Calculated properties

| Formula | Case | Functional | Remark | Initial-state contribution to the Al 2p core-level shift relative to the mean line position inside defect-free amorphous Al2O3 [eV] | Core-hole relaxation contribution to the Al 2p chemical shift vs. the defect-free a-Al2O3 interior average [eV] |
|---|---|---|---|---|---|
| Al2O3 film on the As-terminated In0.5Ga0.5As(001) substrate | Al atom (bonded to 1 F at 1.71 Å and 4 O at 1.82 to 2.05 Å; bonded to the added F; 2.2 Å into the amorphous Al2O3 from the interface) at an As dangling bond (backed by one As, one Ga and one In) with added F (charge -1; spin moment 1 μB; 0.2 Å into the In0.5Ga0.5As from the interface) in a stack | PBEsol ΔSCF on HSE06 geometries | atoms' shifts narrowly missed their lab check; one small model of the interface; the alloy is an ordered stand-in; the passivant doesn't stay bonded at the defect; the defect has rebonded away from its first site; the frozen core made Al's shifts 12% off in test molecules | -0.78 | -0.06 |
| amorphous Al2O3 film on a β-Ga2O3(-201) substrate | Al atom (bonded to 4 O at 1.80 to 1.88 Å; 1.9 Å from the defect's centre; 4.1 Å into the amorphous Al2O3 from the interface) at an O vacancy (charge +1; spin moment 1 μB; 4.4 Å into the amorphous Al2O3 from the interface) in a stack | PBEsol ΔSCF on HSE06 geometries | atoms' shifts narrowly missed their lab check; one small model of the interface; the glass has partly ordered; the frozen core made Al's shifts 12% off in test molecules | 0.69 | -0.59 |